Simulation summary

GaAl2N3 (Cmc21) by revPBE+D3(BJ) (remark: doubtful: it includes the strain energy of another functional's geometry) => formation enthalpy -1.06 eV atom⁻¹
InAlS3 (R32) by RPBE+D3 (remark: doubtful: it includes the strain energy of another functional's geometry) => formation enthalpy -0.85 eV atom⁻¹
LaYRh6B2 (P4/mmm) by SevenNet-l3i5 (machine-learned potential) => formation enthalpy -0.75 eV atom⁻¹
CoNiSi4 (R-3m) by DFT (PBEsol) => formation enthalpy -0.56 eV atom⁻¹
NbSnPtS6, 2D form by optB88-vdW => formation enthalpy -0.59 eV atom⁻¹
1T-PtSe2 (P-3m1), sheet, 1 layer by DFT (PBE) (remark: doubtful: it includes the strain energy of another functional's geometry) => formation enthalpy -0.38 eV atom⁻¹
Mg2CdZnSO3 (Pm) by r2SCAN meta-GGA (remark: doubtful: it includes the strain energy of another functional's geometry) => formation enthalpy -1.90 eV atom⁻¹
AlAsN2O (Cc) by DFT (PBEsol) => formation enthalpy -0.88 eV atom⁻¹
Rh3Se8 (R-3) by PET-OMAD-S (machine-learned potential) => formation enthalpy -0.44 eV atom⁻¹
ordered Sc0.6In0.4N (I4/mmm) by PET-MAD-S 1.6 (machine-learned potential) => formation enthalpy -1.29 eV atom⁻¹
ordered Cd0.75Hg0.25Se (Pc) by PET-OMat-S (machine-learned potential) => formation enthalpy -0.51 eV atom⁻¹
WSiC2 (P3m1) by SCAN (remark: doubtful: it includes the strain energy of another functional's geometry) => formation enthalpy 0.23 eV atom⁻¹
HgP4 (P21/c) by r2SCAN meta-GGA => formation enthalpy 0.01 eV atom⁻¹
LaRhSi3 (I4mm) by r2SCAN meta-GGA => formation enthalpy -0.87 eV atom⁻¹
CoNiPtSi6 (Imm2) by PW91 => formation enthalpy -0.41 eV atom⁻¹
Ga4AlPAs4 (I-4m2) by DFT-LDA (remark: doubtful: it includes the strain energy of another functional's geometry) => formation enthalpy -0.35 eV atom⁻¹
NiRu (P4/mmm) by DFT (PBEsol) => formation enthalpy 0.16 eV atom⁻¹
Ag4AuCuSn6 (R-3) by PET-OMAD-S (machine-learned potential) => formation enthalpy -0.03 eV atom⁻¹
PbSn2O3 (P21/m) by PBE+D3(BJ) (remark: doubtful: it includes the strain energy of another functional's geometry) => formation enthalpy -1.28 eV atom⁻¹
Mo4W2CoIr (Pm) by DFT (PBE) => formation enthalpy 0.01 eV atom⁻¹
AlPS3, sheet by DFT (PBEsol) => formation enthalpy -0.48 eV atom⁻¹
Si6Ge3CSn2 (Cm) by rev-vdW-DF2 => formation enthalpy 0.29 eV atom⁻¹
IrCoNiCu (Pmm2) by PET-OMat-S (machine-learned potential) => formation enthalpy 0.06 eV atom⁻¹
Mg2Al3InS8 (R-3m) by RPBE => formation enthalpy -1.06 eV atom⁻¹
Ta2Mo2CN (I-4m2) by SevenNet-l3i5 (machine-learned potential) => formation enthalpy -0.42 eV atom⁻¹
In2Ga2PAs3 (R3m) by PET-MAD-S 1.6 (machine-learned potential) => formation enthalpy -0.37 eV atom⁻¹
Mg2WMoO8 (C2) by r2SCAN meta-GGA (remark: doubtful: it includes the strain energy of another functional's geometry) => formation enthalpy -2.54 eV atom⁻¹
Cs4PF (Pmn21) by WC => formation enthalpy -1.18 eV atom⁻¹
ordered MnSe0.5Te0.5 (P4mm), 2D form, 1 layer by rev-vdW-DF2 => formation enthalpy -0.09 eV atom⁻¹
CaY2Te2Se2 (P2/m) by vdW-DF-cx => formation enthalpy -1.80 eV atom⁻¹
fluorite-type BaF2 by DFT (PBE) => formation enthalpy -3.88 eV atom⁻¹ [lab value: formation enthalpy = -286.9 kcal/mol (single crystal, 298 K)]
HfZr7C8 (C2/m) by PET-OMat-S (machine-learned potential) => formation enthalpy -0.93 eV atom⁻¹